1. antiperovskite Sr3SnO (Pm-3m, cubic), uniaxial [001] strain of +1.6%: HSE12 theoretical direct band gap 0.316 eV, strain-induced change in total energy 2.042 meV/atom, uniaxial normal stress (compression negative) 1.540 GPa
2. ScLiSTe (R-3m): DFT (PBEsol) ε(0) 16.3
3. orthorhombic CaRhNi (Imma, orthorhombic): vdW-DF-cx V/N 16.0 Å³ per atom
4. hexagonal NbNiSi (P6_3mc, hexagonal): SOGGA formation energy from the elements -0.68 eV atom⁻¹